N2* on Mo(321) by rev-vdW-DF2 -> shortest N–Mo bond length between adsorbate and surface 2.11 Å, nitrogen–nitrogen bond length in the adsorbate 1.39 Å